Computed values

Compound	Space group	Case	Functional	Remark	Result
interstitial hydrogen in amorphous indium gallium zinc oxide (In:Ga:Zn = 2:1:3)	-	162-atom cell, configuration 3, Fermi energy at the conduction band edge, ½H2 reference	HISS	a learned potential made the glass; not checked against measurements; includes a lasting rearrangement of the glass	formation energy E_f at the most favorable site for OH with two neighboring trapped electrons at charge -1 0.03 eV
SiN(CH3)2(ads) + H(ads) → HN(CH3)2(ads) + Si(ads) on Si-terminated TaSi2(10-12)	-	-	harmonic transition-state theory on RPBE//rev-vdW-DF2	the saddle is only one stage's, and another may be higher; DFT didn't follow the whole path	log10 k_fwd (s⁻¹ per site, unit coverages) at 200 °C 0.0; log10 k_fwd (s⁻¹ per site, unit coverages) at 300 °C 2.4; log10 k_fwd (s⁻¹ per site, unit coverages) at 400 °C 4.0; log10 of the backward rate constant in site⁻¹ s⁻¹ at 300 °C and unit coverages 5.3
InGaZnO4 in a low-density amorphous state at 5.24 g/cm³	-	In atom (bonded to 6 O; 3.42 Å from the defect) at an O vacancy holding two H (charge +2; as one H on metal and a hydroxyl; the missing O was bonded to 2 Ga and 1 Zn; nearest metals Ga at 1.9 Å, Ga at 1.9 Å, Zn at 2.6 Å, In at 3.6 Å and Ga at 3.8 Å)	HSE06 on r2SCAN geometries	such values missed their lab check, which had only other elements; a learned potential made the glass	¹¹⁵In quadrupolar coupling constant C_Q -360 MHz
SiOCH model surface of methylated a-SiO2 (2.8 Si-CH3/nm², 1.4 OH/nm²)	-	reaction O-H* + WF6 → O-WF5* + HF, 1.45 nm² of surface per supercell	optB88-vdW//r2SCAN+rVV10	r2SCAN+rVV10 missed its lab check on barriers; one patch of a glass that a learned potential made; the slab may have a lower form	activation energy from the adsorbed state 0.99 eV; TS energy relative to separated reactants 0.38 eV
amorphous ternary oxide containing indium and zinc in a mole ratio of 1 to 5	-	In atom (neighbours O at 2.13, 2.15, 2.17, 2.23, 2.32 and 2.36 Å; nearest metal Zn at 3.15 Å; 5.19 Å from the defect) at an O vacancy holding one H (charge 0; as H on metal; the missing O was bonded to 1 In and 2 Zn; nearest metals In at 1.7 Å, Zn at 2.2 Å, Zn at 2.5 Å, Zn at 2.6 Å and Zn at 3.1 Å)	HSE06 on r2SCAN geometries	a learned potential made the glass; this form is never the stable one in HSE06	spin-up minus spin-down s-electron count in the atomic PAW sphere 0.000 electrons; p-electron spin moment of the atom within its PAW sphere 0.000 electrons; d-orbital spin population in the atom's PAW sphere 0.001 electrons
F-Si(110) surface with each top Si atom singly terminated	-	etch step (*Si)SiF3 + *Si-F → *Si-*Si + SiF4(g) (SiF4 leaving, with a neighbour's F; once the site has reacted with 2 F2), simulation box with 1.25 nm² in-plane area	r2SCAN+rVV10	the saddle covers only a later part of the step	Si-F distance at the transition state (a bond that the reaction forms) 1.90 Å; scissile Si–F bond length in the transition structure 1.71 Å; scissile Si–Si bond length in the transition-state geometry 3.19 Å
bond-cleaving attack of HF, accompanied by H3PO4, on the Si–N bond of the Si3N4 cluster model Si(NH2)2F-NHSiH3 in water	-	with 3 extra water molecules treated explicitly, 1 mol L⁻¹ preassembled etchant, via an associative pathway	r2SCAN-D4/SMD//B3LYP-D4	this method missed its lab check; in ωB97M-V/SMD it lies below a neighboring minimum, so is no barrier from that side	ΔG‡(TS2, H transfer) measured from the separated reactants at 25 °C -67.9 kJ/mol
reaction Al(acac)Cl2* → AlCl2* + acac* on Al-terminated θ-CuAl2(001)	-	acac: acetylacetonate	harmonic transition-state theory on RPBE//rev-vdW-DF2	the surface itself rearranges; DFT didn't follow the whole path	log10 of the backward rate constant in site⁻¹ s⁻¹ at 300 °C and unit coverages 5.7
amorphous mixed oxide of indium, gallium and zinc in the atomic proportions 1:3:2	-	Ga atom (bonded to 5 O; to 4 O without the defect; 2.48 Å from the defect) at interstitial H (charge -1; as a hydroxyl; nearest metals Ga at 2.4 Å, Ga at 2.5 Å, Zn at 2.6 Å, Zn at 2.7 Å and In at 2.8 Å)	HSE06 on r2SCAN geometries	such values missed their lab check; a learned potential made the glass; metals trap two of the electrons, and in HSE06 such forms are almost never as stable as charge +1	⁷¹Ga NMR quadrupolar coupling parameter C_Q 21.1 MHz
bixbyite In2O3	Ia-3	As_O center, defect charge +1, As relaxes away from the ideal site	DFT-PBEsol	-	shortest As–O distance among the neighbors of As and of its initial site 1.89 Å; As–O stretching force constant for the nearest O among the neighbors of As and of its initial site 12.4 eV/Å²; shortest As–In distance among the neighbors of As and of its initial site 2.41 Å; As–In stretching force constant for the nearest In among the neighbors of As and of its initial site 12.7 eV/Å²; 2nd shortest As–In distance, counting neighbors of As and of its unrelaxed position 2.58 Å; As–In bond-stretching force constant k (2nd closest In among the neighbours of As and of its original site) 7.2 eV/Å²
free-standing Hf0.5Zr0.5O2 slab (parent phase: polar orthorhombic Pca21, orientation: (111), cation layers: 3)	-	4 H2O adsorbed per side and 1 H⁺ moved to the negative side from the positive side for every 45 Å², alternately stacked Hf and Zr planes, polar direction parallel to c	r2SCAN+rVV10	not checked against measurements; some molecules are loosely bound and turn easily; sensitive to the arrangement of H; the k-mesh can miss a band edge	surface ionization energy at the positive end of the polarization 6.21 eV; E_vac − E_VBM at the negative polar surface 5.36 eV; χ (P⁺ surface) 1.57 eV; electron affinity χ of the negatively poled surface 0.72 eV; calculated energy band gap (counting any surface states) 4.64 eV
Σ31 (7-32)[11-2] symmetric tilt grain boundary in bcc Ta	-	-	RPBE	the same calculation in r2SCAN missed its lab check	grain boundary energy per unit area 1.193 J/m²